WC run on γ′-tetracobalt nitride finished: magnetization M = 1.2 Bohr magnetons per atom
BEEF-vdW run on Y2ScNi9 (space group R-3m, rhombohedral) finished: magnetization M = 0.0 Bohr magnetons per atom
r2SCAN run on Mo2TiCrN4 (space group Imma, orthorhombic), with the lattice vectors of Hf2TiCrN4 finished: magnetization M = 0.4 Bohr magnetons per atom
PBEsol run on Na3Mn2AsO6 (space group C2/m, monoclinic), with the lattice vectors of Na3Mn2SbO6 finished: magnetization M = 0.0 Bohr magnetons per atom
PBEsol run on TiRhCoCu (space group Pmmm, orthorhombic) finished: magnetization M = 0.2 Bohr magnetons per atom
r2SCAN run on Mn2Fe3Pt2Ni (space group Pmm2, orthorhombic) (remark: not the ground state) finished: magnetization M = 2.3 Bohr magnetons per atom
PBEsol run on Fe2Pt2CuNi2 (space group C2/m, monoclinic) finished: magnetization M = 1.1 Bohr magnetons per atom
HSE06 run on LiMnSbO (space group Pmma, orthorhombic), with the lattice vectors of LiMnAsO finished: magnetization M = 0.0 Bohr magnetons per atom
r2SCAN run on Mn3CoNi4 (space group P4/mmm, tetragonal), biaxial ε∥ = +1.5%, (001) plane finished: magnetization M = 1.9 Bohr magnetons per atom
mBEEF run on PdCrSe4 (space group P2/m, monoclinic), AFM, alternating (100) planes finished: magnetization M = 0.0 Bohr magnetons per atom
LAK run on LaCr4Se8 (space group R-3m, rhombohedral), AFM, alternating (10-10) planes finished: magnetization M = 0.0 Bohr magnetons per atom
HSE06 run on B2 MnPd (space group Pm-3m), -3% biaxial strain in the (111) plane, other dimensions held (remark: not the ground state) finished: magnetization M = 2.4 Bohr magnetons per atom
HISS run on GdAg2In (space group Fm-3m, cubic) finished: magnetization M = 1.8 Bohr magnetons per atom
HSE12s run on TiV3SSe7 (space group Pm), on the lattice of TiMo3SSe7 finished: magnetization M = 0.2 Bohr magnetons per atom
HSE06 run on Fe5Co2Sn (space group I4/mmm, tetragonal) finished: magnetization M = 2.4 Bohr magnetons per atom
HSE06 run on Mn2FeNi9 (space group P-3m1) finished: magnetization M = 1.4 Bohr magnetons per atom
r2SCAN+rVV10 run on CdFeC2O6 (space group R-3, rhombohedral), FM spin arrangement finished: magnetization M = 0.4 Bohr magnetons per atom
mBEEF run on Cr6CoAl (space group P4/mmm, tetragonal) (remark: doubtful) finished: magnetization M = 0.7 Bohr magnetons per atom
PBEsol run on CoAuAgSn2 (space group P3m1, trigonal), AFM, alternating (0001) planes finished: magnetization M = 0.0 Bohr magnetons per atom
HSE06 run on Fe3Co3Ni (space group I4mm, tetragonal), biaxial ε∥ = -1.2%, (110) plane finished: magnetization M = 2.2 Bohr magnetons per atom
GAM run on ZrFeCo (space group Imma) finished: magnetization M = 1.0 Bohr magnetons per atom
WC run on MnCu2Ga (space group Fm-3m, cubic), starting from the Fm-3m structure finished: magnetization M = 0.9 Bohr magnetons per atom
r2SCAN run on La3TiAl2O9 (space group P-3m1), +3% biaxial strain in the (11-20) plane, other dimensions held finished: magnetization M = 0.1 Bohr magnetons per atom
WC run on ε-triiron nitride, ++−− spin pattern finished: magnetization M = 0.0 Bohr magnetons per atom [observed: Fe3N (ε, P6322): saturation moment per atom = 1.49 μB (298 K)]